Simulation summary

* VFe5S8 (Pm, no. 6): DFT-PBEsol density of states within about 0.4 eV of the Fermi level 0.728 states/eV per atom